Simulation summary

* TiCl4 adsorbed on amorphous InGaZnO4 with 6.9 OH per nm², coverage 0.86 per nm², intact: r2SCAN+rVV10 (remark: one small patch, and a learned potential made the glass; the surface is metastable, as it has a lower form; a bond of the surface opens) net Bader charge of the adsorbate -0.44 e, adsorption-induced change in vacuum level, ΔE_vac 0.87 eV
* silanol-terminated SiO₂ (α-cristobalite, (101) face) with 4.9 single ≡Si–OH sites per nm², Cl atom (in Cl3H3MoN2; bonded to Mo; one of 2 alike) of the adsorbed product of the step O-MoCl4* + N2H4 → O-MoCl3(NHNH2)* + HCl (earlier: MoCl5 binds at O-H and loses Cl as HCl), at a coverage of 0.61/nm²: r2SCAN+rVV10 (remark: the product may have lower forms) bond distance R(Cl–Mo) 2.28 Å, height h above the top non-H atom of the adsorbate-free slab 2.1 Å